Computed values

According to r2SCAN meta-GGA, YSi in P21/m has a volume per atom of 21.7 Å³/atom.
At the r2SCAN meta-GGA level, ZnIn2O4 in Imma shows a volume per atom of 12.6 Å³/atom.
At the HSE06+D3 level, CaMgSbI in R3̄m shows a volume per atom of 33.6 Å³/atom.
At the DFT (PBEsol) level, BaAgSiGe₂ in I4mm shows a volume per atom of 21.5 Å³/atom.